First-principles data

Calculations on the band of the symmetric C-H stretch of CH3 bonded to two Al (one mode per cell) at the reacting site after the step O-SiMe3* + Al2Me6 → O-Al2Me5* + SiMe4 (earlier: SiMe3(NMe2) binds at O-H and loses NMe2 as HNMe2) on hydroxylated α-cristobalite SiO2(101) (single silanols, 4.9 OH/nm²) (1.6 nm² per periodic cell) with DFT (PBEsol) (remark: the product may have lower forms) yield an average length of the stretching bonds of 1.106 Å.